{"formula": "Rb2Pd3US6", "sg": "Fmmm", "xc": "r2SCAN shifted to the HSE06 gap", "RI at 589 nm (along a)": 2.33, "real part of the refractive index for E ∥ b at 589 nm": 2.43, "refractive index n in the crystallographic c direction at λ = 589 nm": 2.37}
{"formula": "Na4GeO3", "sg": "Cc", "xc": "r2SCAN shifted to the HSE06 gap", "real part of the refractive index for E ∥ b at 589 nm": 1.92, "refractive index n at 24° from [100] (λ = 589 nm)": 1.93, "principal refractive index at 589 nm (axis inclined 44° to c)": 1.96}
{"formula": "Os2AsP3", "sg": "Pm", "xc": "r2SCAN shifted to the HSE06 gap", "real part of the refractive index for E ∥ b at 589 nm": 4.16, "principal refractive index at 589 nm (axis inclined 34° to c)": 4.62, "refractive index n at 35° from [100] (λ = 589 nm)": 4.70}
{"formula": "BaSrGeSe4", "sg": "P21/m", "xc": "r2SCAN+rVV10 shifted to the HSE06 gap", "refractive index n at 29° from [100] (λ = 589 nm)": 2.49, "principal refractive index at 589 nm (axis inclined 11° to c)": 2.53, "real part of the refractive index for E ∥ b at 589 nm": 2.55}
{"formula": "NbTeSeI2", "sg": "C2/m", "xc": "r2SCAN+rVV10 shifted to the HSE06 gap", "principal refractive index at 589 nm (axis inclined 54° to c)": 2.94, "real part of the refractive index for E ∥ b at 589 nm": 3.15, "refractive index n at 31° from [100] (λ = 589 nm)": 3.55}
{"formula": "Li2PbCdBr6", "sg": "R3", "xc": "r2SCAN+rVV10 shifted to the HSE06 gap", "n(E ⊥ c) at 589 nm": 2.13, "refractive index n in the crystallographic c direction at λ = 589 nm": 2.09}
{"formula": "durangite (NaAl(AsO4)F)", "xc": "r2SCAN shifted to the HSE06 gap", "refractive index n at 42° from [100] (λ = 589 nm)": 1.63, "principal refractive index at 589 nm (axis inclined 16° to c)": 1.65, "real part of the refractive index for E ∥ b at 589 nm": 1.65, "measured": "refractive index 1.673 (durangite, natural mineral)"}
{"formula": "C32H26O6", "sg": "P-1", "xc": "r2SCAN+rVV10 shifted to the HSE06 gap", "refractive index n at 34° from [100] (λ = 589 nm)": 1.61, "principal refractive index at 589 nm (axis inclined 48° to c)": 2.08, "refractive index at 589 nm in a direction 45° from the b axis": 2.11}
{"formula": "OsF6", "sg": "Pnma", "xc": "r2SCAN+rVV10 shifted to the HSE06 gap", "RI at 589 nm (along a)": 0.04, "real part of the refractive index for E ∥ b at 589 nm": 1.41, "refractive index n in the crystallographic c direction at λ = 589 nm": 1.07}
{"formula": "SrLaMnFeO6", "sg": "Cm", "xc": "r2SCAN+U shifted to the HSE06 gap", "n (λ = 589 nm, E nearly ⊥ bc)": 2.63, "real part of the refractive index for E ∥ b at 589 nm": 2.64, "principal refractive index at 589 nm (axis inclined 6° to c)": 2.66}
{"formula": "Na2NdSmS4", "sg": "P2/m", "xc": "r2SCAN shifted to the HSE06 gap", "refractive index along a* (λ = 589 nm)": 2.26, "real part of the refractive index for E ∥ b at 589 nm": 2.41, "refractive index n in the crystallographic c direction at λ = 589 nm": 2.41}
{"formula": "Ba3NF3", "sg": "P21/m", "xc": "r2SCAN shifted to the HSE06 gap", "principal refractive index at 589 nm (axis inclined 33° to c)": 2.00, "refractive index n at 45° from [100] (λ = 589 nm)": 2.02, "real part of the refractive index for E ∥ b at 589 nm": 2.05}